Simulation summary

Compound & Symmetry & Case & Method & Remark & Result \\
\hline
TiRh$_8$ (110) surface & No. 139 & 11.4 Å thick & HSE06 & doubtful: it includes the strain energy of another functional's geometry & surface energy per unit area 2.36 J/m² \\
TaMn$_2$B$_4$ & No. 71 & point defect $\mathrm{C_{B}}$ (3-fold site), site fraction 1/20 & PBEsol & doubtful: the average over energy may be far from the value at the Fermi level itself, and can even change the other way & spin polarisation near the Fermi level -10.49 % \\
Y$_2$Co$_3$Ge & No. 194 & - & PBEsol & - & N(E) within ~0.4 eV of E$_F$ 1.159 states/eV per atom \\
RbInBiH & No. 160 & - & HSE06 & - & calculated largest spacing between adjacent energy levels near the Fermi level 0.430 eV; calculated highest occupied to lowest unoccupied eigenvalue gap 0.430 eV \\
CmCl$_3$ & No. 176 & - & r²SCAN & - & enthalpy of formation -2.59 eV atom⁻¹ \\
Nb$_3$S$_4$ & No. 176 & - & r²SCAN & - & N(E) within ~0.4 eV of E$_F$ 0.417 states/eV per atom \\
ordered Mg$_{0.8}$Zn$_{0.2}$Rh & No. 123 & - & HSE06 & - & calculated VBM–CBM gap 0.00 eV \\
Cr$_5$NiS$_8$ (100) surface & No. 2 & 10.1 Å thick & r²SCAN & not the ground state & net magnetic moment μ 1.26 Bohr magnetons per atom \\
InBi$_3$Te$_4$ (100) surface & No. 139 & 9.6 Å thick & HSE06 & - & work function φ 4.25 eV \\
LaAuAs & P3m1 & neutral C interstitial, 27-atom cell & LDA & - & N(E) within ~0.4 eV of E$_F$ 0.458 states/eV per atom \\
Cr & No. 229 & point defect $\mathrm{Pb_{Cr}}$, site fraction 1/32 & r²SCAN & - & N(E) within ~0.4 eV of E$_F$ 0.667 states/eV per atom \\
MgTiPd & No. 129 & point defect $\mathrm{Nb_{Ti}}$, site fraction 1/8 & optB88-vdW & doubtful: it includes the strain energy of another functional's geometry & substitution energy E$_{sub}$ 0.44 eV \\
ordered Hf$_{0.5}$Zr$_{0.5}$Ge (010) surface & No. 26 & 16.0 Å thick & PBEsol & - & surface energy per unit area 2.32 J/m² \\
Ba2UZnO6 & Fm-3m & neutral U-on-Zn antisite, 40-atom cell & PBEsol & doubtful: the result may have an error that comes from the set-up or the analysis & avg. 1NN radial relaxation around the defect (+ outward, − inward) -0.065 angstrom \\
TiCoGa$_2$ (001) surface & No. 63 & 9.2 Å thick & r²SCAN & - & surface energy per unit area 1.92 J/m² \\
Sc$_2$CS (11-20) surface & No. 194 & 5.1 Å thick & HSE06 & - & conduction band minimum below the vacuum level 3.11 eV \\